MACE-MPA-0 (machine-learned potential) predicts that cubic NiSnSb (F-43m, #216) has a heat of formation of -0.1 eV atom⁻¹.
optB88-vdW predicts that orthorhombic NiPtIrTi (Pmmm, #47) has a heat of formation of -0.7 eV atom⁻¹.
r2SCAN meta-GGA predicts that InB3Sb2As2 (R3m) has a heat of formation of 0.2 eV atom⁻¹.
DFT (PBEsol) predicts that Lu3ScS4F4 (I4mm) has a heat of formation of -2.9 eV atom⁻¹.
r2SCAN meta-GGA predicts that cubic TlAuYLi (F-43m, #216) has a heat of formation of -0.6 eV atom⁻¹.
HSE06 hybrid DFT gives Y3As2 (R-3m) a heat of formation of -1.4 eV atom⁻¹.
PET-OMat-S (machine-learned potential) gives Ag2Al7 (P-31m) a heat of formation of 0.0 eV atom⁻¹.
WC gives tetragonal SnSi5 (I-4m2, #119) a heat of formation of 0.1 eV atom⁻¹.
r2SCAN meta-GGA predicts that MgInAl (Imma) has a heat of formation of 0.1 eV atom⁻¹.
N12 gives monoclinic Al4ScY3Ge4 (Cm, #8) a heat of formation of -0.7 eV atom⁻¹.
LAK predicts that cubic PtIrNb6 (Pm-3, #200) (remark: doubtful: it includes the strain energy of another functional's geometry) has a heat of formation of -0.5 eV atom⁻¹.
DFT (PBEsol) gives tetragonal SnAg2CuTe4 (I-42m, #121) a heat of formation of -0.1 eV atom⁻¹.
vdW-DF2 predicts that rhombohedral GaCuAuLa (R3m, #160) (remark: doubtful: it includes the strain energy of another functional's geometry) has a heat of formation of -0.4 eV atom⁻¹.
DFT (PBEsol) predicts that Ca2C3 (Pnnm) has a heat of formation of -0.1 eV atom⁻¹.
SevenNet-l3i5 (machine-learned potential) predicts that tetragonal SnLa2CaO (P4/mmm, #123) has a heat of formation of -1.6 eV atom⁻¹.
DFT-LDA gives monoclinic Sr2N2F (C2/c, #15) (remark: doubtful: it includes the strain energy of another functional's geometry) a heat of formation of -1.8 eV atom⁻¹.